An O atom (bonded to 1 In, 1 Ga and 1 Zn; 3.42 Å from the defect) at interstitial H (charge -1; as a hydroxyl; nearest metals Ga at 2.3 Å, Zn at 2.5 Å, Zn at 2.6 Å, In at 3.0 Å and Zn at 3.1 Å) in amorphous phase of InGaZnO₄ (3 K/ps quench) was studied in HSE06 on r2SCAN geometries (remark: such values missed their lab check; a learned potential made the glass; it may ionize in a larger cell; metals trap two of the electrons, and in HSE06 such forms are almost never as stable as charge +1), where its nuclear quadrupole coupling constant C_Q of ¹⁷O equals 4.74 MHz.